DFT results

Rh2TiAl in I4/mmm, (102) surface plane
functional: r2SCAN
work function: 4.0 eV

Nd2Ir2O7 in Imm2, (110) surface plane
functional: r2SCAN
work function: 4.5 eV

Ti5CoSb2 in I4/mcm, (100) surface plane
functional: r2SCAN
work function: 4.0 eV

IrPd2Sb3 in Pnma, (013) surface plane
functional: r2SCAN
work function: 4.6 eV

Mn3NiSb3 in Pnma, (011) surface
functional: r2SCAN
work function: 4.3 eV

TaNiB2 in Pnma, (101) surface plane, spin-restricted
functional: r2SCAN
work function: 4.5 eV

Zr6CuAu2 in Fmmm, (001) surface plane
functional: PBEsol
work function: 4.5 eV

Ti3Si2 in P4/mbm, (201) surface
functional: r2SCAN
work function: 4.3 eV

Ta3Ru4In2 in I4/mmm, (001) surface
functional: r2SCAN
work function: 4.3 eV

SmPd2Al3 in P6/mmm, (11-20) surface plane
functional: r2SCAN
work function: 4.0 eV

CaYSi2Te6 in P-1, (-111) surface plane
functional: r2SCAN+rVV10
work function: 5.6 eV

V3Ni9Cu3Zn in P21/m, (001) surface plane, spin-restricted
functional: r2SCAN
work function: 4.9 eV

Sc3WRu4 in R-3m, (12-38) surface plane
functional: r2SCAN
work function: 3.6 eV

Ni2TiSn in P4/mmm, (111) surface, no spin
functional: r2SCAN
work function: 4.2 eV

Ni3PdAu2 in C2/m, (001) surface plane
functional: r2SCAN
work function: 4.9 eV

MnP-type WP, (210) surface plane
functional: r2SCAN
work function: 4.5 eV

Ni5Be4Si2 in Immm, (112) surface plane, spin-restricted
functional: r2SCAN
work function: 4.7 eV

Lu2ReRu3 in P63/mmc, (21-30) surface plane
functional: r2SCAN
work function: 3.6 eV

ThCr2Si2-type SmNi2As2, (102) surface plane, spin-restricted
functional: r2SCAN
work function: 4.3 eV

Ru2ZnSn in P63/mmc, (10-11) surface plane
functional: r2SCAN+rVV10
work function: 4.5 eV

KGd2H2S2 in R-3m, (10-14) surface
functional: r2SCAN
work function: 2.8 eV

Ti2BO in R-3m, (01-18) surface plane
functional: r2SCAN
work function: 3.4 eV

WCoB in Pnma, (013) surface, no spin
functional: r2SCAN
work function: 4.8 eV

AcSnGe in Cmcm, (111) surface plane
functional: r2SCAN
work function: 3.3 eV